{"formula": "amorphous Si3N4 with 4.3 NH2 and 4.3 NH per nm²", "case": "surface N atom (bonded to 3 Si; 3.7 Å below the adsorbate-free surface's top heavy atom) beside intact adsorbed ZrCp(NMe2)3, coverage 0.86 per nm²", "xc": "r²SCAN on r²SCAN+rVV10 geometries", "remark": "one small patch, and a learned potential made the glass; the surface is metastable, as it has a lower form; partly dissociated, with a bond stretched by over 18%; a bond of the surface opens", "Bader charge of N (ground state) [e]": -2.29, "Bader charge of N (with the core hole, counting its charge) [e]": -1.72}
{"formula": "diamond-cubic Ge", "sg": "Fd-3m", "case": "C on Ge's site next to N on Ge's site, at the measured lattice, charge -1, atom: N with 3 Ge at 1.94 Å, part of the defect", "xc": "r2SCAN meta-GGA", "Bader charge of N (ground state) [e]": -1.39}
{"formula": "bare Ru(0001)", "case": "N atom (bonded to N, and to Ru of the surface) of intact adsorbed N2, coverage 0.99 per nm²", "xc": "r²SCAN on r²SCAN+rVV10 geometries", "Bader charge of N (ground state) [e]": -0.55, "Bader charge of N (with the core hole, counting its charge) [e]": -0.81, "adsorbate's gain of Bader electrons with the core hole (which overstates the charge transfer)": 0.92}
{"formula": "Si2N2O", "sg": "Cmc21", "case": "F on O's site, charge -1", "xc": "r2SCAN meta-GGA", "Bader charge of N (one atom 3.6 Å from the defect's centre) [e]": -2.31, "Bader charge of Si (one atom 3.8 Å from the defect's centre) [e]": 3.12, "Bader charge of Si (mean over 2 atoms 3.9 Å from the defect's centre) [e]": 3.12}
{"formula": "clean α-Al2O3(0001)", "case": "N atom (in C8H24N4Ta; bonded to 2 C and Ta; one of 2 alike) of reacted Ta(NMe2)5 (split into C8H24N4Ta (on Al and O) and C2H6N (on Al)), coverage 0.73 per nm²", "xc": "r²SCAN on r²SCAN+rVV10 geometries", "remark": "other products may be lower", "Bader charge of N (ground state) [e]": -1.22, "Bader charge of N (with the core hole, counting its charge) [e]": -1.18, "adsorbate's gain of Bader electrons with the core hole (which overstates the charge transfer)": 0.19, "range of the initial-state N 1s shifts over the like atoms (highest less lowest) [eV]": 0.32}
{"formula": "Rh", "sg": "Fm-3m", "case": "interstitial N, most stable site, N next to 6 Rh", "xc": "r2SCAN meta-GGA", "Bader charge of N [e]": -0.88, "Bader volume of N [Å³]": 6.7}
{"formula": "bare NiAl(110)", "case": "N atom (bonded to 2 C and Hf; one of 2 alike) of intact adsorbed HfCp(NMe2)3, coverage 1.08 per nm²", "xc": "r²SCAN on r²SCAN+rVV10 geometries", "remark": "the hole is probably overscreened in this small cell; a charge-transfer final state, so the main line may lie higher", "Bader charge of N (with the core hole, counting its charge) [e]": -1.20, "adsorbate's gain of Bader electrons with the core hole (which overstates the charge transfer)": 0.61}
{"formula": "OH-terminated amorphous InGaZnO4 (6.9 OH nm⁻²)", "case": "N atom (in C8H25N4Sn; bonded to H, 2 C and Sn; donating an H bond to O) of reacted Sn(NMe2)4 (turned into C8H25N4Sn (with H from the slab, on Ga and O)), coverage 0.86 per nm²", "xc": "r²SCAN on r²SCAN+rVV10 geometries", "remark": "one small patch, and a learned potential made the glass; the surface is metastable, as it has a lower form; other products may be lower", "Bader charge of N (ground state) [e]": -1.25, "Bader charge of N (with the core hole, counting its charge) [e]": -1.22, "adsorbate's gain of Bader electrons with the core hole (which overstates the charge transfer)": 0.16}
{"formula": "Ir(111), with a quarter layer of O in fcc hollows (2×2)", "case": "N atom (bonded to 2 H and N, and to Ir of the surface) of intact adsorbed N2H4, coverage 0.98 per nm²", "xc": "r²SCAN on r²SCAN+rVV10 geometries", "Bader charge of N (ground state) [e]": -0.79, "Bader charge of N (with the core hole, counting its charge) [e]": -1.02, "adsorbate's gain of Bader electrons with the core hole (which overstates the charge transfer)": 0.48}
{"formula": "bare NiSi(010), in the setting Pnma, whose b is the shortest axis", "case": "N atom (bonded to 2 H and N, and to Si of the surface) of intact adsorbed N2H4, coverage 0.89 per nm²", "xc": "r²SCAN on r²SCAN+rVV10 geometries", "remark": "the thin slab distorts; the surface is metastable, as it has a lower form; at best metastable, as a reacted form is lower", "Bader charge of N (ground state) [e]": -1.09, "Bader charge of N (with the core hole, counting its charge) [e]": -1.14, "adsorbate's gain of Bader electrons with the core hole (which overstates the charge transfer)": 0.45}
{"formula": "bare RuAl(110)", "case": "N atom (bonded to 2 C and Ta; one of 3 alike) of intact adsorbed Ta(NMe2)5, coverage 1.00 per nm²", "xc": "r²SCAN on r²SCAN+rVV10 geometries", "remark": "at best metastable, as a reacted form is lower", "Bader charge of N (ground state) [e]": -1.22, "Bader charge of N (with the core hole, counting its charge) [e]": -1.18, "adsorbate's gain of Bader electrons with the core hole (which overstates the charge transfer)": 0.74, "range of the initial-state N 1s shifts over the like atoms (highest less lowest) [eV]": 0.06}
{"formula": "α-cristobalite SiO2(101) surface with 4.9 single silanol groups per nm²", "case": "N atom (in a molecule with no bond to the surface; bonded to H and 2 C; accepting an H bond from O) of intact adsorbed HNMe2, coverage 0.61 per nm²", "xc": "r²SCAN on r²SCAN+rVV10 geometries", "Bader charge of N (ground state) [e]": -1.16, "Bader charge of N (with the core hole, counting its charge) [e]": -1.17, "adsorbate's gain of Bader electrons with the core hole (which overstates the charge transfer)": 0.14}
{"formula": "pristine aluminum (111) substrate", "case": "N atom (bonded to 2 H, and to 2 Al of the surface) of intact adsorbed NH2, coverage 0.91 per nm²", "xc": "r²SCAN on r²SCAN+rVV10 geometries", "Bader charge of N (ground state) [e]": -1.74, "Bader charge of N (with the core hole, counting its charge) [e]": -1.52, "adsorbate's gain of Bader electrons with the core hole (which overstates the charge transfer)": 0.35}
{"formula": "h-BN", "case": "Al atom occupying a B lattice site, at the measured lattice, charge 0", "xc": "r2SCAN meta-GGA", "Bader charge of N (mean over 3 atoms 1.7 Å from the defect's centre) [e]": -2.25, "Bader charge of N (one atom 2.1 Å from the defect's centre) [e]": -2.30, "Bader charge of B (mean over 7 atoms 2.7 Å from the defect's centre) [e]": 2.22, "Bader charge of B (mean over 2 atoms 2.8 Å from the defect's centre) [e]": 2.21, "Bader charge of N (mean over 2 atoms 3.0 Å from the defect's centre) [e]": -2.22, "Bader charge of N (one atom 3.5 Å from the defect's centre) [e]": -2.22}
{"formula": "bare Si(100), with buckled dimers (p(2×2))", "case": "N atom (bonded to H, N and C) of intact adsorbed benzotriazole, coverage 0.85 per nm²", "xc": "r²SCAN on r²SCAN+rVV10 geometries", "Bader charge of N (ground state) [e]": -0.84}
{"formula": "clean C54 TiSi2(001) surface", "case": "N atom (in C2H6NSn; bonded to 2 C and Sn) of reacted Sn(NMe2)4 (split into C2H6NSn (on Si and Ti), 2 × C2H6N (on Ti) and C2H6N (on Si)), coverage 0.64 per nm²", "xc": "r²SCAN on r²SCAN+rVV10 geometries", "remark": "the thin slab distorts; the surface is metastable, as it has a lower form; other products may be lower", "Bader charge of N (ground state) [e]": -1.26, "Bader charge of N (with the core hole, counting its charge) [e]": -1.18, "adsorbate's gain of Bader electrons with the core hole (which overstates the charge transfer)": 0.62}
{"formula": "2H-AlN", "case": "complex of a C atom occupying a N lattice site and a N vacancy, charge 0", "xc": "r2SCAN meta-GGA", "Bader charge of N (mean over 2 atoms 3.4 Å from the defect's centre) [e]": -2.40, "Bader charge of N (one atom 3.7 Å from the defect's centre) [e]": -2.40, "Bader charge of Al (one atom 4.4 Å from the defect's centre) [e]": 2.40, "Bader charge of N (mean over 2 atoms 4.4 Å from the defect's centre) [e]": -2.40}
{"formula": "amorphous HfO2 with 6.7 OH per nm²", "case": "N atom (bonded to 2 H and C, and to Hf of the surface) of intact adsorbed BuNH2, coverage 0.84 per nm²", "xc": "r²SCAN on r²SCAN+rVV10 geometries", "remark": "one small patch, and a learned potential made the glass", "Bader charge of N (ground state) [e]": -1.21, "Bader charge of N (with the core hole, counting its charge) [e]": -1.24, "adsorbate's gain of Bader electrons with the core hole (which overstates the charge transfer)": 0.15}
{"formula": "wurtzite GaN", "sg": "P63mc", "case": "interstitial H next to interstitial N, charge 0, atom: N with 1 N at 1.44 Å and 2 Ga at 1.86 Å, bonded to the defect's own N", "xc": "r2SCAN meta-GGA", "Bader charge of N (ground state) [e]": -1.10, "change in the Bader charge of N (from the perfect crystal) [e]": 0.51}
{"formula": "bare W(110)", "case": "N atom (bonded to 4 W of the surface) of reacted NO (split into N (on W) and O (on W)), coverage 0.88 per nm²", "xc": "r²SCAN on r²SCAN+rVV10 geometries", "remark": "other products may be lower", "Bader charge of N (ground state) [e]": -1.33, "Bader charge of N (with the core hole, counting its charge) [e]": -1.20, "adsorbate's gain of Bader electrons with the core hole (which overstates the charge transfer)": 0.87}
{"formula": "GaAs(110) (clean surface)", "case": "N atom (in C2H6N; bonded to 2 C, and to Ga of the surface) of the adsorbed product of the step SiMe3(NMe2) → SiMe3* + NMe2*, coverage 0.74 per nm²", "xc": "r²SCAN on r²SCAN+rVV10 geometries", "remark": "the product may have lower forms", "Bader charge of N (ground state) [e]": -1.28, "Bader charge of N (with the core hole, counting its charge) [e]": -1.20, "adsorbate's gain of Bader electrons with the core hole (which overstates the charge transfer)": 0.33}
{"formula": "CoSi2(111) without adsorbates, its outer trilayer consisting of one Co plane between two Si planes", "case": "N atom (bonded to 2 C and Ti) of intact adsorbed Ti(NMe2)4, coverage 0.91 per nm²", "xc": "r²SCAN on r²SCAN+rVV10 geometries", "remark": "the hole is probably overscreened in this small cell", "Bader charge of N (with the core hole, counting its charge) [e]": -1.16, "adsorbate's gain of Bader electrons with the core hole (which overstates the charge transfer)": 0.76}
{"formula": "monoclinic ZrO2(-111) hydroxylated to 4.5 bridged OH groups/nm²", "case": "N atom (bonded to 2 C, and to Zr of the surface) of intact adsorbed pyridine, coverage 0.75 per nm²", "xc": "r²SCAN on r²SCAN+rVV10 geometries", "Bader charge of N (ground state) [e]": -1.35, "Bader charge of N (with the core hole, counting its charge) [e]": -1.20, "adsorbate's gain of Bader electrons with the core hole (which overstates the charge transfer)": 0.13}
{"formula": "metal-insulator-metal stack (amorphous SiO2, TaN(001) electrodes, O excess of 4.0 atoms/nm²)", "case": "N atom (bonded to 6 Ta at 1.98 to 2.79 Å; 1.6 Å into the electrode from the electrode's outer plane) in a stack", "xc": "r2SCAN meta-GGA", "remark": "one small model of the interface", "Bader charge of N (ground state) [e]": -1.70}